crystal; symmetry; method; result
ScMgNi intermetallic; Cmcm; r2SCAN; "mean Bader charge (Sc) 1.45 e; mean Bader charge (Mg) 0.37 e; mean Bader charge (Ni) -1.81 e"
CaYCu2Si2; P-3m1; r2SCAN; "mean Bader charge (Ca) 1.42 e; mean Bader charge (Y) 1.77 e; mean Bader charge (Cu) -0.65 e; mean Bader charge (Si) -0.95 e"
Pt2ZrAl intermetallic; P63/mmc; r2SCAN; "mean Bader charge (Pt) -1.95 e; mean Bader charge (Zr) 1.90 e; mean Bader charge (Al) 2.01 e"
HfTi2Ga4 intermetallic; I4/mmm; r2SCAN; "mean Bader charge (Hf) 1.41 e; mean Bader charge (Ti) 1.06 e; mean Bader charge (Ga) -0.88 e"
SrCu6Sb2; P4/mmm; r2SCAN; "mean Bader charge (Sr) 1.43 e; mean Bader charge (Cu) -0.01 e; mean Bader charge (Sb) -0.68 e"
lithium barium tantalum oxide (Li2Ba3TaO6); P-3m1; r2SCAN; "mean Bader charge (Li) 0.87 e; mean Bader charge (Ba) 1.35 e; mean Bader charge (Ta) 2.94 e; mean Bader charge (O) -1.45 e"
Y3Mg3RhCu2 intermetallic; P-62m; r2SCAN; "mean Bader charge (Y) 1.51 e; mean Bader charge (Mg) 1.31 e; mean Bader charge (Rh) -3.70 e; mean Bader charge (Cu) -2.39 e"
Rb3PO3S; R3c; r2SCAN; "mean Bader charge (Rb) 0.85 e; mean Bader charge (P) 3.38 e; mean Bader charge (O) -1.59 e; mean Bader charge (S) -1.17 e"
Li6Sb2S7; C2/m; r2SCAN; "mean Bader charge (Li) 0.90 e; mean Bader charge (Sb) 1.52 e; mean Bader charge (S) -1.20 e"
Tl2Mg(SO4)2·6H2O; P21/c; r2SCAN; "mean Bader charge (Tl) 0.86 e; mean Bader charge (Mg) 1.78 e; mean Bader charge (H) 0.64 e; mean Bader charge (S) 4.06 e; mean Bader charge (O) -1.38 e"
calcium gold silicide (CaAu2Si); Cmcm; r2SCAN; "mean Bader charge (Ca) 1.47 e; mean Bader charge (Au) -1.02 e; mean Bader charge (Si) 0.57 e"
Ni3Rh2Cu intermetallic; Fddd; r2SCAN; "mean Bader charge (Ni) 0.13 e; mean Bader charge (Rh) -0.26 e; mean Bader charge (Cu) 0.13 e"
nitrogen(III) oxide; P212121; r²SCAN+rVV10; "mean Bader charge (N) 0.66 e; mean Bader charge (O) -0.44 e"
RbCeSn2Cl8; C2/m; r²SCAN+U; "mean Bader charge (Rb) 0.88 e; mean Bader charge (Ce) 2.12 e; mean Bader charge (Sn) 1.35 e; mean Bader charge (Cl) -0.71 e"
TiNbAl intermetallic; P63/mmc; r2SCAN; "mean Bader charge (Ti) 0.93 e; mean Bader charge (Nb) -0.11 e; mean Bader charge (Al) -0.82 e"
MgIn4Bi; Cmcm; r2SCAN; "mean Bader charge (Mg) 1.38 e; mean Bader charge (In) -0.21 e; mean Bader charge (Bi) -0.54 e"